{"formula": "a-TiSi2O6", "case": "one Xe atom", "xc": "transition-state theory on r2SCAN+rVV10", "remark": "not checked against measurements; a learned potential made the glass; uncertain by an order of magnitude or more; a real film may be far more permeable", "log10 of the permeability in mol/(m s Pa) (dilute gas, 25 °C, median over 5 cells)": -60.7, "log10 of the permeability in mol/(m s Pa) (dilute gas, 200 °C, median over 5 cells)": -43.6, "log10 of the permeability in mol/(m s Pa) (dilute gas, 400 °C, median over 5 cells)": -35.0, "log10 of the permeability in mol/(m s Pa) (dilute gas, 900 °C, median over 5 cells)": -26.2}
{"formula": "a-As2Se3", "case": "one H2O molecule, one amorphous cell, at the diffusion path's bottleneck, nearest atom 2.18 Å from its center in the gas-free matrix, minimum penetrant–matrix distance H–Se 2.22 Å", "xc": "transition-state theory on r2SCAN+rVV10", "remark": "not checked against measurements; a learned potential made the glass; a lower path may be missing; uncertain by an order of magnitude or more; a real film may be far more permeable", "log10 of the permeability in mol/(m s Pa) (that cell's, dilute gas, 200 °C)": -18.9, "log10 of the permeability in mol/(m s Pa) (that cell's, dilute gas, 400 °C)": -17.8}
{"formula": "a-SiO_x with x = 1.5 (simulation cell: Si44O66)", "case": "one triplet O2 molecule, at one cell's bottleneck, in a ring of 10 Si and 9 O atoms, centred 2.49 Å from the nearest atom of the undisturbed glass, closest contact O to O 2.65 Å", "xc": "transition-state theory on r2SCAN+rVV10", "remark": "not checked against measurements; the glass is a bond-switching model; the search can miss sites where the gas takes an electron or reacts; uncertain by an order of magnitude or more; a real film may be far more permeable", "log10 of the permeability in mol/(m s Pa) (that cell's, dilute gas, 25 °C)": -15.2, "log10 of the permeability in mol/(m s Pa) (that cell's, dilute gas, 200 °C)": -15.1, "log10 of the permeability in mol/(m s Pa) (that cell's, dilute gas, 400 °C)": -14.9, "log10 of the permeability in mol/(m s Pa) (that cell's, dilute gas, 900 °C)": -14.6}
{"formula": "a-ZrSiO4", "case": "one H2O molecule, at one cell's bottleneck, in a ring of 1 Zr, 6 Si and 7 O atoms, centred 1.88 Å from the nearest atom of the undisturbed glass, closest contact H to O 1.92 Å", "xc": "transition-state theory on r2SCAN+rVV10", "remark": "not checked against measurements; a learned potential made the glass; may hold only below about 10^-7 Pa; for the intact gas, which may also react with the glass; a lower path may be missing; uncertain by an order of magnitude or more; a real film may be far more permeable", "log10 of the permeability in mol/(m s Pa) (that cell's, dilute gas, 25 °C)": -25.7}